Simulation summary

Formula; Symmetry; Case; Theory; Remark; Result
Mo3Si; No. 223; interstitial Li (Li_i) diffusion; DFT (r2SCAN); -; "Bader charge on Li at the saddle point 0.75 e; magnetic moment of Li at the transition state 0 Bohr magnetons; saddle-point relaxation volume 12.3 Å3; minimum Li-Si distance at the transition state 1.99 Å; minimum Li-Mo distance at the transition state 1.99 Å"
Mo2N; No. 141; Li replacing Mo (LiMo); DFT (r2SCAN); -; "Li Bader charge 0.87 e; μ(Li) 0 Bohr magnetons; relaxation volume -0.1 Å3; d_min(Li-N) 2.01 Å"
NbB2; No. 191; Li replacing Nb (LiNb); DFT (r2SCAN); -; "Li Bader charge 0.88 e; μ(Li) 0 Bohr magnetons; relaxation volume -2.8 Å3; d_min(Li-B) 2.41 Å; d_min(Li-Nb) 3.09 Å"
SiC; No. 186; interstitial Li at the (3,1) single Shockley stacking fault on the (0001) plane, 4H polytype, Zhdanov stacking sequence running towards the silicon face, in the +1 charge state; DFT (r2SCAN); -; "net Bader charge of Li on the most stable site near the fault center 0.81 e; Li first-neighbor distance on the lowest site close to the middle of the fault 1.888 Å"
V2N; P-31m; Li migration by the vacancy mechanism, on V's site, paired with a vacancy of V; DFT (r2SCAN); a structure wasn't relaxed in its final electronic state; "Bader charge on Li at the saddle point 0.83 e; magnetic moment of Li at the transition state 0.01 Bohr magnetons; saddle-point relaxation volume -2.3 Å3; minimum Li-N distance at the transition state 1.90 Å; minimum Li-V distance at the transition state 2.36 Å"
TiSi; No. 62; vacancy-mediated migration of Li, on the Si site, paired with a V_Si, axes b < c < a; DFT (r2SCAN); -; "Q_Bader(Li), lowest-energy state 0.79 e; μ(Li) in the lowest-energy state 0 Bohr magnetons; ground-state relaxation volume -1.3 Å3; d_min(Li-Si) in the lowest-energy configuration 2.34 Å; d_min(Li-Ti) in the lowest-energy configuration 2.60 Å"
m-HfO2; -; complex of Sn replacing Hf and interstitial Li (Sn_Hf–Li_i), charge +1, atom: Li with 5 O at 1.83 to 2.22 Å, 1 Sn at 2.41 Å and 1 Hf at 2.62 Å, part of the defect; DFT (r2SCAN); -; ground-state q_Bader(Li) 0.83 e
Ni3Si; No. 221; vacancy-mediated migration of Li, on the Ni sublattice, in a pair with one Ni vacancy; DFT (r2SCAN); -; "Bader charge on Li at the saddle point 0.82 e; magnetic moment of Li at the transition state 0 Bohr magnetons; saddle-point relaxation volume -0.8 Å3; minimum Li-Ni distance at the transition state 2.37 Å; minimum Li-Si distance at the transition state 2.54 Å"
lithium interstitial in amorphous TaB2; -; initially placed in the largest voids and relaxed, averaged over sites; DFT (r2SCAN); a learned potential made the glass; "Bader partial charge of lithium at the transition state of the lowest-activation-energy hop 0.81 e; volume of the Bader basin of Li at the easiest hop's saddle 2.5 Å3; μ(Li) at the saddle point, lowest-barrier hop 0 Bohr magnetons; nearest-neighbour distance of Li at the saddle point of the lowest-barrier hop 2.00 Å"
Ni2Al3; P-3m1; Li migration by the vacancy mechanism, on Al's site, paired with a vacancy of Al; DFT (r2SCAN); in the lowest pair an atom of Ni has filled the Al vacancy and left its own site empty; "Q_Bader(Li), lowest-energy state 0.85 e; μ(Li) in the lowest-energy state 0 Bohr magnetons; ground-state relaxation volume -4.5 Å3; d_min(Li-Ni) in the lowest-energy configuration 2.52 Å; d_min(Li-Al) in the lowest-energy configuration 2.86 Å"
wurtzite GaN; P63mc; Li on Ga's site next to a vacancy of N, charge -1, atom: Li with 3 N at 1.95 Å, part of the defect; DFT (r2SCAN); the vacancy's electrons may be shared out unevenly; ground-state q_Bader(Li) 0.83 e